Computed values

NiCu3 in Pm-3m, dilute Sn impurity
functional: r2SCAN
remark: it replaces Cu
solution energy at the solubility limit: 0.21 eV
volume difference relative to the pure host: 9.4 Å³ per solute atom

Co7NiSi16 in Fm-3m, dilute As solute
functional: r2SCAN
remark: it replaces Si
solution energy at the solubility limit: 0.68 eV
volume difference relative to the pure host: 3.1 Å³ per solute atom

A15 V3Ge, dilute As impurity
functional: r2SCAN
remark: it replaces Ge
solution energy at the solubility limit: 0.01 eV
volume difference relative to the pure host: -0.9 Å³ per solute atom

Cr3PdN in P-4m2, dilute Ca impurity
functional: r2SCAN
remark: it replaces Cr
solution energy at the solubility limit: 1.86 eV
volume difference relative to the pure host: 12.7 Å³ per solute atom

D8m pentatungsten trisilicide, dilute Mn impurity
functional: r2SCAN
remark: it replaces W
solution energy at the solubility limit: -0.07 eV
volume difference relative to the pure host: -3.4 Å³ per solute atom
impurity moment μ_imp: 2.7 Bohr magnetons

α-dicobalt silicide, dilute Pd impurity
functional: r2SCAN
remark: it replaces Co
solution energy at the solubility limit: 0.69 eV
volume difference relative to the pure host: 6.0 Å³ per solute atom

Rh4Si5 in P21/m, dilute Sb solute
functional: r2SCAN
remark: it replaces Si
solution energy at the solubility limit: 1.01 eV
volume difference relative to the pure host: 9.7 Å³ per solute atom

ScAu in Pm-3m, dilute Nb solute
functional: r2SCAN
remark: it replaces Sc
solution energy at the solubility limit: 0.91 eV
volume difference relative to the pure host: -3.7 Å³ per solute atom
impurity moment μ_imp: 1.5 Bohr magnetons

ordered Hf0.5Ti0.5N in P4/mmm, dilute O_N center
functional: r2SCAN
solution energy at the solubility limit: 0.66 eV
volume difference relative to the pure host: 1.3 Å³ per solute atom

Ru3IrO8 in Immm, dilute V impurity
functional: r2SCAN
remark: it replaces Ru
solution energy at the solubility limit: 0.35 eV
volume difference relative to the pure host: -1.8 Å³ per solute atom
impurity moment μ_imp: -0.8 Bohr magnetons

L12 Sc3In, dilute Cu impurity
functional: r2SCAN
remark: it replaces In
solution energy at the solubility limit: 1.00 eV
volume difference relative to the pure host: -10.9 Å³ per solute atom

AlB2-type TaB2 in P6/mmm, dilute Mn solute
functional: r2SCAN
remark: it replaces Ta
solution energy at the solubility limit: -0.15 eV
volume difference relative to the pure host: -1.3 Å³ per solute atom
impurity moment μ_imp: 3.6 Bohr magnetons

Hf2TiN2 in C2/m, dilute Zr solute
functional: r2SCAN
remark: it replaces Hf
solution energy at the solubility limit: -0.07 eV
volume difference relative to the pure host: 1.2 Å³ per solute atom

D022 titanium trialuminide, dilute Mg impurity
functional: r2SCAN
remark: it replaces Ti
solution energy at the solubility limit: 0.55 eV
volume difference relative to the pure host: 5.9 Å³ per solute atom

Ni4Ge3Si in P21/m, dilute Pd solute
functional: r2SCAN
remark: it replaces Ni
solution energy at the solubility limit: 0.33 eV
volume difference relative to the pure host: 5.6 Å³ per solute atom

Y5Pd2In4 in Pbam, dilute Si impurity
functional: r2SCAN
remark: it replaces In
solution energy at the solubility limit: 0.71 eV
volume difference relative to the pure host: -9.0 Å³ per solute atom

SmRhSn in P-62m, dilute Mn impurity
functional: r2SCAN
remark: it replaces Sn; 4f moments left out
solution energy at the solubility limit: 0.20 eV
volume difference relative to the pure host: -3.3 Å³ per solute atom
impurity moment μ_imp: 4.1 Bohr magnetons

orthorhombic Pt3Si, dilute As impurity
functional: r2SCAN
remark: it replaces Si
solution energy at the solubility limit: 0.47 eV
volume difference relative to the pure host: 4.0 Å³ per solute atom

palladium silicide in P-62m, dilute Sc impurity
functional: r2SCAN
remark: it replaces Pd
solution energy at the solubility limit: 0.34 eV
volume difference relative to the pure host: 6.4 Å³ per solute atom

C40 vanadium disilicide in P6422, dilute P impurity
functional: r2SCAN
remark: it replaces Si
solution energy at the solubility limit: 0.34 eV
volume difference relative to the pure host: -1.2 Å³ per solute atom

FeB4 in Pnnm, dilute Cr solute
functional: r2SCAN
remark: it replaces Fe
solution energy at the solubility limit: -0.10 eV
volume difference relative to the pure host: 1.9 Å³ per solute atom
impurity moment μ_imp: 0.7 Bohr magnetons

θ-tantalum mononitride, dilute W impurity
functional: r2SCAN
remark: it replaces Ta
solution energy at the solubility limit: 0.27 eV
volume difference relative to the pure host: -1.6 Å³ per solute atom

monoclinic Nb6C5 in C2/m, dilute Co solute
functional: r2SCAN
remark: it replaces Nb
solution energy at the solubility limit: 1.95 eV
volume difference relative to the pure host: -1.9 Å³ per solute atom
impurity moment μ_imp: 1.7 Bohr magnetons

D03 Cu3Al, dilute Mn impurity
functional: r2SCAN
remark: it replaces Cu
solution energy at the solubility limit: 0.17 eV
volume difference relative to the pure host: 3.5 Å³ per solute atom
impurity moment μ_imp: 3.7 Bohr magnetons

Sr3Ir4Ga4 in I-43m, dilute Nb impurity
functional: r2SCAN
remark: it replaces Ga
solution energy at the solubility limit: 1.02 eV
volume difference relative to the pure host: 7.0 Å³ per solute atom

ZrCuGe2 in P4/nmm, dilute Bi impurity
functional: r2SCAN
remark: it replaces Ge
solution energy at the solubility limit: 0.82 eV
volume difference relative to the pure host: 11.5 Å³ per solute atom

ZrPtSi in Pnma, dilute B_Si center
functional: r2SCAN
solution energy at the solubility limit: 1.09 eV
volume difference relative to the pure host: -6.6 Å³ per solute atom

Pd3Te2 in Cmcm, dilute Cu impurity
functional: r2SCAN
remark: it replaces Pd
solution energy at the solubility limit: 0.37 eV
volume difference relative to the pure host: -1.4 Å³ per solute atom

Zr4CuP in P4/mcc, dilute Ba impurity
functional: r2SCAN
remark: it replaces Cu
solution energy at the solubility limit: 2.61 eV
volume difference relative to the pure host: 15.2 Å³ per solute atom

Sc2Te in Pnma, dilute Ni impurity
functional: r2SCAN
remark: it replaces Te
solution energy at the solubility limit: 0.13 eV
volume difference relative to the pure host: -6.9 Å³ per solute atom

hexagonal dinickel phosphide, dilute Si impurity
functional: r2SCAN
remark: it replaces P
solution energy at the solubility limit: -0.02 eV
volume difference relative to the pure host: 0.7 Å³ per solute atom

MnCu3 in Pm-3m, dilute Se impurity
functional: r2SCAN
remark: it replaces Cu
solution energy at the solubility limit: 1.72 eV
volume difference relative to the pure host: 6.2 Å³ per solute atom